First-principles data

With r²SCAN, we obtain for Ga2N2Ti3V (P3m1, #156) a ΔEf of -1.21 eV/atom.
Calculations on Gd(C6H4O3N)(SO4)·2H2O (P-1, #2) with r2SCAN+rVV10 yield a ΔEf of -1.11 eV/atom.
With r2SCAN+rVV10, we obtain for monoclinic CsSnCl3 (P21/c) a ΔEf of -1.72 eV/atom.
With GGA-PBEsol, we obtain for AlC2Cr3 MAX phase (P6_3/mmc, #194) a ΔEf of -0.13 eV/atom.
Calculations on Cr3Te6Tl2 (C2/m, #12) with r2SCAN+rVV10 yield a ΔEf of -0.41 eV/atom.
With r²SCAN, we obtain for Na2GeO3 (Cmc21) a ΔEf of -1.95 eV/atom.
Calculations on HgCdSeS (R3m) with r2SCAN+rVV10 yield a ΔEf of -0.47 eV/atom.
With r2SCAN+rVV10, we obtain for Hg3S2Te (Cc, #9) a ΔEf of -0.17 eV/atom.
With r2SCAN+U, we obtain for In2O7V2 (Fd-3m, #227) a ΔEf of -2.16 eV/atom.
In the lab, CdGa2O4 (Fd-3m) shows a formation enthalpy of -1355 kJ/mol (298 K). Calculations on CdGa2O4 (Imma) with r²SCAN yield a ΔEf of -1.75 eV/atom.
With r²SCAN, we obtain for AlFeHf (Cmcm, #63) a ΔEf of -0.38 eV/atom.
Calculations on S2Zr9 (I4_1/amd, #141) with r²SCAN yield a ΔEf of -0.69 eV/atom.